First-principles data

formula & case & functional & remark & up-minus-down polarization difference in n-type SBH, averaged over both electrodes [eV] & [E(P↑) − E(P↓)]/A [J/m^2] \\
\hline
ferroelectric o-phase (Pca21) Hf₀.₅Zr₀.₅O₂ (111) layer between two grounded Ru (0001) contacts & 6 cation planes thick, ordered alloy, hcp Ru strained to fit the film, abrupt single-domain model, polarization counted from cubic fluorite, with 1/2 F added for each outermost cation at its top interface & PBEsol on r2SCAN+rVV10 geometries & not checked against measurements & 0.07 & -0.34 \\